Computed values

MgPb<sub>3</sub>S<sub>3</sub>Se in R3m, As-for-Se substitution, 1 in 4; LDA; calculated highest occupied to lowest unoccupied eigenvalue gap: 0.000 eV
Cu<sub>2</sub>ZnIn<sub>2</sub>S<sub>5</sub> in P1, Tl-for-In substitution (site 1 of 2), 1 in 8; CAM-B3LYP; calculated highest occupied to lowest unoccupied eigenvalue gap: 3.764 eV
Ga<sub>6</sub>Al<sub>2</sub>N<sub>3</sub>As<sub>5</sub> in P1, P-for-N substitution (site 2 of 3), 1 in 6; HSE06; calculated highest occupied to lowest unoccupied eigenvalue gap: 0.000 eV
Cd3Zn5Te8 in Pmm2, Bi substituting for Te (site 5 of 6), 1 in 16; LDA; calculated highest occupied to lowest unoccupied eigenvalue gap: 0.000 eV
K<sub>2</sub>PdF<sub>3</sub>Cl in Amm2, Ag-for-Pd substitution, 1 in 4; r2SCAN; calculated highest occupied to lowest unoccupied eigenvalue gap: 0.728 eV
AuCuTeSe<sub>3</sub> in P2<sub>1</sub>/m; SCAN+rVV10; calculated highest occupied to lowest unoccupied eigenvalue gap: 0.055 eV
1T-hafnium disulfide, Ge-for-S substitution, 5.56% Ge; r2SCAN+D3(BJ)+SOC (remark: doubtful: the moment doesn't fit the electron count, so bands are partly filled on this k-mesh); calculated highest occupied to lowest unoccupied eigenvalue gap: 0.000 eV
Cs2MgPb in Cmcm, neutral Cs vacancy, 32-atom cell; PBEsol; calculated highest occupied to lowest unoccupied eigenvalue gap: 0.000 eV
In<sub>2</sub>Ga<sub>6</sub>Se<sub>7</sub>S, Br-for-Se substitution (site 1 of 7) in a sheet, 1 in 14; HSE06; calculated highest occupied to lowest unoccupied eigenvalue gap: 0.000 eV
ordered ZnS<sub>0.75</sub>Te<sub>0.25</sub> in Cm, As-for-S substitution (site 5 of 6), 1 in 12; r2SCANh; calculated highest occupied to lowest unoccupied eigenvalue gap: 0.000 eV
BaGaAl in P4/nmm, In substituting for Ga, 1 in 8; HSE06; calculated highest occupied to lowest unoccupied eigenvalue gap: 0.000 eV
CdHg4SSe4 in F222; optB88-vdW; calculated highest occupied to lowest unoccupied eigenvalue gap: 0.000 eV
CdHg<sub>2</sub>S<sub>3</sub> in Cmc2<sub>1</sub>, In-for-Hg substitution, 1 in 12; AM05; calculated highest occupied to lowest unoccupied eigenvalue gap: 0.000 eV
Rb<sub>2</sub>FeI<sub>4</sub> in P2<sub>1</sub>; HSE06; calculated highest occupied to lowest unoccupied eigenvalue gap: 3.331 eV; largest on-site spin moment: 3.568 μB
K<sub>2</sub>Na<sub>3</sub>AuO<sub>4</sub> in C2/m, Ca-for-K substitution, 1 in 6; HSE06 (remark: doubtful: the k-mesh, or the interpolation on it, may be too coarse); calculated highest occupied to lowest unoccupied eigenvalue gap: 0.061 eV
HfVBr<sub>6</sub> in P-31m; rev-vdW-DF2; calculated highest occupied to lowest unoccupied eigenvalue gap: 0.143 eV